First-principles data

Calculations on Co10Sb3 (P63/mmc) with DFT (r2SCAN) yield a bulk modulus of 97 GPa. With DFT (r2SCAN), we obtain for PdZnAl4As4 (I-4) a bulk modulus of 70 GPa. With DFT (r2SCAN), we obtain for Li2Sr3CaY2Mg10N12 (C2/m) a bulk modulus of 111 GPa. Calculations on Ag5CuV2O8 (P1) with DFT (r2SCAN) yield a bulk modulus of 70 GPa. With r²SCAN+rVV10, we obtain for KTa6Ni30Cu6Te6 (Cmmm) a bulk modulus of 52 GPa. With DFT (r2SCAN), we obtain for Tl2GeO3 (Cmce) a bulk modulus of 18 GPa. Calculations on Ru2AlB2 (Cmmm) with DFT (r2SCAN) yield a bulk modulus of 251 GPa. With r²SCAN+rVV10, we obtain for PbP2N4 (Pna21) a bulk modulus of 105 GPa.